Simulation summary

ScRhGaAl₄ in P4/mmm, no. 123 was studied in r²SCAN, where its resistivity times mean free path along worst axis equals 21.1 ×10⁻¹⁶ Ω m².